[r2SCAN meta-GGA] Si-I, substitutional cobalt impurity, most stable geometry for each charge state: defect relaxation volume in charge state -1 at EF = E_VBM = -5.9 Å³, relaxation volume ΔV_rel of the -1 charge state, Fermi energy at the conduction band edge = -3.0 Å³, (dE_f/dε_∥)_min over orientations, (001) biaxial strain, tension positive, q = -1, EF = E_VBM = -37 meV/%, upper bound over defect orientations of the formation energy change per unit tensile biaxial strain in the (001) plane, charge -1, Fermi level at VBM = 86 meV/%, lowest slope of formation energy vs. tensile strain among defect orientations, uniaxial stress along [110], charge -1, Fermi level at the valence band maximum = -17 meV/%, max. dE_f/dε over orientations (uniaxial stress ∥ [110], tensile ε > 0, q = -1, EF = E_VBM) = 40 meV/%
[r2SCAN+rVV10] Cl-terminated Ge(111), reaction SiH3(g) + Cl* → SiH3Cl(g) (abstraction by a radical) at a surface Ge atom, surface cell area 1.25 nm² (remark: not checked against measurements): ΔE_ads before reaction (negative if bound) = -0.14 eV, E_rxn (separated products vs. separated reactants) = -1.05 eV
[rev-vdW-DF2] EtOH adsorbed on bare C54-TiSi2(001), undissociated, 0.64 molecules/nm² (remark: the thin slab distorts; the surface is metastable, as it has a lower form): shortest O-Ti bond length between adsorbate and surface = 2.15 angstrom
[r2SCAN-D4//ωB97X-D3(BJ)] the gas-phase dissociative electron attachment e⁻ + MgFCl → MgCl⁻ + F (remark: not checked against measurements): thermochemical onset at 0 K = 4.47 eV
[r2SCAN+rVV10] a-SiO2, one H2 molecule, bottleneck geometry for a single cell: centre to nearest atom of the empty glass 2.3 Å, ring composition 6 Si and 6 O, shortest guest–glass separation H···O 2.42 Å (remark: not checked against measurements; a learned potential made the glass): permeation barrier (highest point on the lowest-barrier path through the glass, relative to the free gas) = 0.24 eV, diffusion energy barrier ΔE_diff (top of the easiest pathway through the glass, with the lowest-energy site as zero) = 0.38 eV, zero-point vibrational energy correction to the permeation barrier height = 0.12 eV
[HSE06 on r2SCAN geometries] amorphous In-Ga-Zn oxide (In:Ga:Zn = 4:2:3), O atom (bonded to 3 In and 1 Zn at 2.06 to 2.18 Å), defect-free, quenched sample 6 (remark: such values missed their lab check; a learned potential made the glass): oxygen-17 quadrupolar coupling C_Q = -3.28 MHz
[HSE06 hybrid DFT] O vacancy near an interface of the HfO2/SiO2/Si(001) stack, first SiO2/a-HfO2 interface (no. 2), 3.5 Å inside the HfO2, site coordination 3 Hf (remark: one site in one model; one charge is only metastable; the glass itself may hold the carrier; the defect moves or rebonds away from this site; a lower structure may be missing; this method missed its lab check; includes rebonding): ΔQ (+2/0) = 18.1 amu^½ Å
[r2SCAN-D4/SMD//B3LYP-D4] the aqueous reaction HF + Al(OH)2(SbH2)(H2O) → AlF(OH)2(H2O) + SbH3, undissociated molecules at 1 mol/L in pure water, no explicit solvent (remark: checked against only a few measurements; the continuum hydrates HF too weakly): reaction free energy at 25 °C = -145.2 kJ/mol
[r2SCAN ΔSCF on r2SCAN+rVV10 geometries] hydroxyl-covered monoclinic ZrO2(-111) with a bridging OH density of 4.5 × 10¹⁴ cm⁻², N atom (in C11H24HfN3; bonded to 2 C and Hf; N-C 1.44 to 1.45 Å, N-Hf 2.04 Å) of reacted HfCp(NMe2)3 (turned into C11H24HfN3 (with H from the slab, on O)), surface concentration Γ = 0.75 nm⁻² (remark: its lab check passed, but had no case like this; other products may be lower): N 1s BE (vs. E_vac of the adsorbate-free surface, one-point calibration to experiment) = 402.43 eV
[CCSD(T)//ωB97X-D3(BJ)] gas-phase electron-impact dissociative ionization VO2Cl + e⁻ → Cl⁺ + VO2 + 2e⁻ (remark: not checked against measurements; some of this molecule's thresholds have a large triples correction): thermochemical onset at 0 K = 17.44 eV
[ωB97X-D3(BJ)] gaseous ZrI2⁻, doublet, anion of: zirconium diiodide (remark: a ground state's spin is unsure): Hirshfeld atomic charge of Zr = -0.26 e, net charge on each I atom from Hirshfeld population analysis = -0.37 e, net Hirshfeld spin population at the Zr site = 0.99, Hirshfeld atomic spin population of each I = 0.01
[r2SCAN + transition-state theory with r2SCAN vibrations] Rh2Si (Pnma), 0.2 atomic percent excess rhodium (remark: this method missed its lab check on diffusion in compounds; a lower path may exist): activation energy for net-transport (non-tracer) diffusion of whole formula units along the a axis at 300 °C = 3.36 eV, log10 Da of whole formula units (Da in cm²/s, net transport along a, not tracer) at 100 °C = -45.3, log10 Da of whole formula units (Da in cm²/s, net transport along a, not tracer) at 300 °C = -29.8, log10 Da of whole formula units (Da in cm²/s, net transport along a, not tracer) at 400 °C = -25.5, D0 for net transport of whole formula units (not tracer), ∥ a = 0.6 cm²/s, activation volume for net-transport (non-tracer) diffusion of whole formula units along the a axis = 1.02 atomic volumes